DFT results

formula & space group & case & method & remark & result \\
\hline
alpha-Ga2O3 & R-3c & Fe on Ga's site, charge +2, 3 unpaired electrons, no free-carrier scattering, averaged over directions & r2SCAN + T-matrix and Boltzmann transport & this method missed its lab check on dopants that give free carriers; the defect's scattering is probably a little low; leaves out scattering by the defect's spin or reorientation & lattice contribution to the thermal conductivity at 300 K with 1 × 10¹⁷ defects per cm³ 16.3 W m-1 K-1; lattice thermal conductivity at 300 K for a defect concentration of 1 × 10¹⁸ cm⁻³ 16.3 W m-1 K-1; κph (T = 300 K, n_def = 1 × 10¹⁹ cm⁻³) 16.2 W m-1 K-1; κ_latt(300 K) at a defect concentration of 1×10²⁰ cm⁻³ 14.8 W m-1 K-1; lattice thermal conductivity at 300 K for a defect concentration of 1 × 10²¹ cm⁻³ 9.81 W m-1 K-1 \\
diamond-cubic Ge & Fd-3m & interstitial Pt, neutral & PBEsol (partly with r2SCAN force constants) + T-matrix and Boltzmann transport & the same calculation in r2SCAN missed its lab check; from a small supercell, whose images affect the defect strongly; the host's gap nearly or wholly closes in this functional; rough, as an atom is too loosely held to be harmonic; sensitive to a small gap between the defect's levels & lattice contribution to the thermal conductivity at 300 K with 1 × 10¹⁷ defects per cm³ 49.6 W m-1 K-1; lattice thermal conductivity at 300 K for a defect concentration of 1 × 10¹⁸ cm⁻³ 47.5 W m-1 K-1; κph (T = 300 K, n_def = 1 × 10¹⁹ cm⁻³) 39.4 W m-1 K-1; κ_latt(300 K) at a defect concentration of 1×10²⁰ cm⁻³ 22.3 W m-1 K-1; lattice thermal conductivity at 300 K for a defect concentration of 1 × 10²¹ cm⁻³ 8.19 W m-1 K-1 \\
c-In2O3 & - & N_i defect, defects of charge +3, ignoring scattering from mobile carriers & HSE06 (partly with r2SCAN force constants) + T-matrix and Boltzmann transport & the same calculation in r2SCAN missed its lab check on dopants that give free carriers; the defect's scattering is probably a little low; rough, as it's largely extrapolated to long waves; rough, as an atom is too loosely held to be harmonic & lattice thermal conductivity at 300 K for a defect concentration of 1 × 10²¹ cm⁻³ 4.96 W m-1 K-1 \\
GaN & - & Zn_i defect, neutral point defects, number density 1·10²⁰ cm⁻³ & HSE06 (partly with r2SCAN force constants) + T-matrix and Boltzmann transport & the same calculation in r2SCAN missed its lab check & lattice thermal conductivity perpendicular to the c axis at 300 K 107 W m-1 K-1; κL ∥ c at 300 K 94.0 W m-1 K-1 \\
3C-SiC & F-43m, No. 216 & Ca_C defect, charge state +2, off-center Ca, free-carrier scattering neglected & HSE06 (partly with r2SCAN force constants) + T-matrix and Boltzmann transport & the same calculation in r2SCAN missed its lab check on dopants that give free carriers; the defect's scattering is probably a little low; may not be converged in the phonon mesh; rough, as it's largely extrapolated to long waves; from a small supercell, whose images affect the defect strongly & lattice thermal conductivity at 300 K for a defect concentration of 1 × 10²¹ cm⁻³ 70.9 W m-1 K-1 \\
β-Si3N4 & - & P_i defect, 1×10²⁰ defects per cm³ in the +2 charge state, 1 unpaired spin each, without phonon-carrier scattering, isotropic average & PBEsol (partly with r2SCAN force constants) + T-matrix and Boltzmann transport & the same calculation in r2SCAN missed its lab check on dopants that give free carriers; the defect's scattering is probably a little low; leaves out scattering by the defect's spin or reorientation; this method makes the pure crystal's conductivity far too high & phonon thermal conductivity kph at 300 K for a Casimir length of 20 nm 17.7 W m-1 K-1; phonon thermal conductivity kph at 300 K for a Casimir length of 100 nm 35.1 W m-1 K-1; phonon thermal conductivity kph at 300 K for a Casimir length of 1000 nm 59.5 W m-1 K-1 \\
BN & F-43m & interstitial Al, charge +1, no free-carrier scattering, 1e20 defects/cm³ & HSE06 (partly with r2SCAN force constants) + T-matrix and Boltzmann transport & the same calculation in r2SCAN missed its lab check on dopants that give free carriers; the defect's scattering is probably a little low; from a small supercell, whose images affect the defect strongly & lattice thermal conductivity at 300 K with defect scattering from force-constant changes only (defect mass neglected) 260 W m-1 K-1 \\
wurtzite ZnO & P63mc & Co on Zn's site, charge +1, 4 unpaired electrons, no free-carrier scattering, 1e20 defects/cm³ & HSE06 (partly with r2SCAN force constants) + T-matrix and Boltzmann transport & the same calculation in r2SCAN missed its lab check on dopants that give free carriers; the defect's scattering is probably a little low; leaves out scattering by the defect's spin or reorientation; the change in the bonds probably reaches beyond the atoms calculated & lattice thermal conductivity perpendicular to the c axis at 300 K 48.6 W m-1 K-1; κL ∥ c at 300 K 50.2 W m-1 K-1 \\
ZnInGaO4 & R3m, No. 160 & As_O defect, ordered model, neutral defect with 1 unpaired electron, O site with 1 Ga and 3 Zn nearest neighbors, isotropic average & r2SCAN + T-matrix and Boltzmann transport & this method missed its lab check; leaves out scattering by the defect's spin or reorientation; rough, as it's largely extrapolated to long waves; the real, disordered material conducts heat much less well & lattice thermal conductivity at 300 K for a defect concentration of 1 × 10²¹ cm⁻³ 6.04 W m-1 K-1 \\
ZnTe & - & Mg_Zn defect, neutral point defects, number density 1·10²⁰ cm⁻³ & PBEsol (partly with r2SCAN force constants) + T-matrix and Boltzmann transport & the same calculation in r2SCAN missed its lab check; the change in the bonds probably reaches beyond the atoms calculated & phonon thermal conductivity kph at 300 K for a Casimir length of 20 nm 2.73 W m-1 K-1; phonon thermal conductivity kph at 300 K for a Casimir length of 100 nm 5.71 W m-1 K-1; phonon thermal conductivity kph at 300 K for a Casimir length of 1000 nm 11.6 W m-1 K-1 \\
monoclinic HfO2 & P21/c, No. 14 & Mg_Hf defect, 1×10²⁰ defects per cm³ in the +1 charge state, 1 unpaired spin each, without phonon-carrier scattering, isotropic average & r2SCAN + T-matrix and Boltzmann transport & this method missed its lab check on dopants that give free carriers; the defect's scattering is probably a little low; leaves out scattering by the defect's spin or reorientation; the host's anharmonic force constants fit less well than usual; rough, as a distortion around the defect is nearly unstable & κL (300 K, defect IFC perturbation only) 8.38 W m-1 K-1 \\